r²SCAN gives a defect pair of a Ge dopant on a Si site and a Ge dopant on a Si site in 4H-silicon carbide (P6_3mc) (4H polytype, 0 charge state, Si site with 4 C neighbors at 1.89–1.90 Å) (remark: such values missed their lab check) an initial-state shift in C 1s core-electron binding energy (ΔCEBE) from its perfect-crystal value, for a single atom 1.2 Å from the defect center of 0.25 eV, an initial-state C 1s core-level shift (CLS) in binding energy vs. pristine bulk, mean over 4 atoms 2.5 Å from the defect centre of 0.15 eV, an initial-state shift in Si 2p core-electron binding energy (ΔCEBE) from its perfect-crystal value, for a single atom 2.7 Å from the defect center of -0.08 eV, an initial-state C 1s core-level shift (CLS) in binding energy vs. pristine bulk, mean over 2 atoms 3.3 Å from the defect centre of 0.08 eV, an initial-state Si 2p core-level shift (CLS) in binding energy vs. pristine bulk, mean over 5 atoms 4.1 Å from the defect centre of -0.03 eV and an initial-state Si 2p core-level shift (CLS) in binding energy vs. pristine bulk, mean over 2 atoms 4.6 Å from the defect centre of -0.07 eV.